The point defect Au_Ge[0] in BaAuGe (barium gold germanide) (P63/mmc, hexagonal) (supercell of 24 atoms) was studied in r2SCAN meta-GGA, where its N(E) within ~0.4 eV of EF equals 0.595 states/eV per atom.

The point defect Pt_Yb[0] in YbPtSb (ytterbium platinum antimonide) (F-43m, cubic) (supercell of 24 atoms) was studied in HSE06 hybrid DFT, where its N(E) within ~0.4 eV of EF equals 1.066 states/eV per atom.

Within r2SCAN+rVV10, the point defect Va_Ru[0] in Y-Ru-Ni compound Y3Ru2Ni (P4/mmm, tetragonal) (supercell of 24 atoms) is found to have a N(E) within ~0.4 eV of EF of 0.472 states/eV per atom.

HfZrTiTeSe5 (Cm, monoclinic) was studied in rev-vdW-DF2, where its N(E) within ~0.4 eV of EF equals 0.315 states/eV per atom and its enthalpy of mixing ΔH_mix from the Cm end members HfZrTiTe6 and HfZrTiSe6 equals 8.020 meV per atom.

Within r2SCAN meta-GGA, the point defect Va_In[0] (site 5 of 5) in Pd-Ni-Ag-In compound Pd2Ni2AgIn5 (P3m1, trigonal) (supercell of 30 atoms) is found to have a N(E) within ~0.4 eV of EF of 0.489 states/eV per atom.

Within HSE06 hybrid DFT, the La-Sc-Au-In compound LaScAu4In2 (R-3m, rhombohedral) is found to have a N(E) within ~0.4 eV of EF of 0.370 states/eV per atom.

the Au-Ag-In-Sn compound Au2AgIn2Sn (P-4m2, tetragonal) was studied in optB88-vdW, where its N(E) within ~0.4 eV of EF equals 0.353 states/eV per atom.

Within vdW-DF3-opt2, the point defect Va_Ge[0] (9-fold site) in Hf2TiNi4Ge4 (hafnium titanium nickel germanide) (Immm, orthorhombic) (supercell of 33 atoms) is found to have a N(E) within ~0.4 eV of EF of 0.472 states/eV per atom.

Within HISS, the point defect Va_Cu[0] (next to 8 Al and 2 Ru) in Ru-Ir-Cu-Al compound RuIrCu2Al8 (C222, orthorhombic) (supercell of 36 atoms) is found to have a N(E) within ~0.4 eV of EF of 0.291 states/eV per atom.

Within r2SCAN meta-GGA, AgInSe2 (R-3m) is found to have a N(E) within ~0.4 eV of EF of 0.271 states/eV per atom.

Within r2SCAN+SOC, DyPtGa (Pnma) is found to have a N(E) within ~0.4 eV of EF of 0.852 states/eV per atom, a largest atomic spin magnetic moment of 4.628 μ_B and a maximum absolute local orbital moment of 0.822 μ_B.

The point defect Va_Ge[0] (site 2 of 3) in ZrFe6Ge6 (zirconium iron germanide) (P6/mmm, hexagonal) (supercell of 39 atoms) was studied in r2SCAN meta-GGA (remark: not the ground state), where its N(E) within ~0.4 eV of EF equals 0.536 states/eV per atom, its spin polarization ratio near the Fermi energy equals -13.19 %, its total magnetization of the cell equals 41.33 μ_B and its largest atomic spin magnetic moment equals 2.424 μ_B.

Au substituting for Ta in TaCr2 (Fd-3m) (1 in 8) was studied in MN15-L, where its N(E) within ~0.4 eV of EF equals 0.817 states/eV per atom.

ZrCo3Ni3Ge6 (P31m) was studied in DFT-LDA, where its N(E) within ~0.4 eV of EF equals 0.694 states/eV per atom.

The point defect Va_Pt[0] (next to 3 Ni and 9 Pt) in Co-Pt-Ni compound CoPt2Ni2 (R3m, rhombohedral) (supercell of 35 atoms) was studied in DFT (PBEsol), where its N(E) within ~0.4 eV of EF equals 1.353 states/eV per atom, its spin polarization ratio near the Fermi energy equals -53.10 %, its total magnetization of the cell equals 25.76 μ_B and its largest atomic spin magnetic moment equals 1.903 μ_B.

Within DFT (PBEsol), the point defect Al_Ga[0] in Zr2Pd2Cu2GaAl (P-4m2, tetragonal) (supercell of 32 atoms) is found to have a N(E) within ~0.4 eV of EF of 0.415 states/eV per atom.

The point defect Va_Nb[0] (site 1 of 2) in SnZrNb2S8 (tin zirconium niobium sulfide) (P3m1, trigonal) (supercell of 48 atoms) was studied in DFT-LDA, where its N(E) within ~0.4 eV of EF equals 0.303 states/eV per atom.

Within r2SCAN+SOC, the point defect Se_Mo in molybdenum diphosphide (Cmc21, orthorhombic) (1/12 substitution) is found to have a N(E) within ~0.4 eV of EF of 0.174 states/eV per atom.

The point defect B_i[0] in Ag-Ga-Sn compound Ag4GaSn (C2/m, monoclinic) (supercell of 24 atoms) was studied in optPBE-vdW, where its N(E) within ~0.4 eV of EF equals 0.302 states/eV per atom.

The point defect Va_Sr[0] in Sr-Pd-Au compound SrPd2Au4 (I4/mmm, tetragonal) (supercell of 28 atoms) was studied in BLYP, where its N(E) within ~0.4 eV of EF equals 0.421 states/eV per atom.

Within WC, the point defect Va_Cu[0] in Ti-Cu-Al compound Ti2CuAl (Pmmm, orthorhombic) (supercell of 32 atoms) is found to have a N(E) within ~0.4 eV of EF of 0.952 states/eV per atom.

The point defect Te_Se (site 3 of 3) in Nb2W2S5Se3 (P1, triclinic) (1/6 substitution) was studied in rVV10, where its N(E) within ~0.4 eV of EF equals 0.419 states/eV per atom.

Within DFT-LDA, In6Se7S (C2/m) (close pair) is found to have a N(E) within ~0.4 eV of EF of 0.182 states/eV per atom.

the Sc-Ni-Sn compound Sc5Ni2Sn (Fmmm, orthorhombic) was studied in HSE06 hybrid DFT, where its N(E) within ~0.4 eV of EF equals 0.868 states/eV per atom.

The point defect P_As in B1 indium(III) arsenide (1/16 substitution) was studied in HISS, where its N(E) within ~0.4 eV of EF equals 0.444 states/eV per atom.

Within r2SCAN+rVV10, a neutral B vacancy in ScRhNi2B (P4/mmm) (30-atom cell) is found to have a N(E) within ~0.4 eV of EF of 0.485 states/eV per atom.

Within HSEsol, Ti5MoSe8 (titanium molybdenum selenide) (P1, triclinic) (widely separated impurity pair) is found to have a N(E) within ~0.4 eV of EF of 0.385 states/eV per atom.

Within MS1, Nb2W4C3N3 (P3m1) is found to have a N(E) within ~0.4 eV of EF of 0.256 states/eV per atom.

The point defect Ti_Ca in Ca-Cu-In compound CaCu4In (F-43m, cubic) (1/4 substitution) was studied in HSE06 hybrid DFT, where its N(E) within ~0.4 eV of EF equals 0.294 states/eV per atom.

The point defect Pt_Sc[0] in ScPt5P (scandium platinum phosphide) (P4/mmm, tetragonal) (supercell of 28 atoms) was studied in DFT-LDA, where its N(E) within ~0.4 eV of EF equals 0.456 states/eV per atom.

Within r2SCAN meta-GGA, the point defect Sc_Hf (site 2 of 2) in Hf2AsP (R3m, rhombohedral) (1/26 substitution) is found to have a N(E) within ~0.4 eV of EF of 0.201 states/eV per atom.

Heusler ScAu2Al was studied in mBEEF, where its N(E) within ~0.4 eV of EF equals 0.389 states/eV per atom.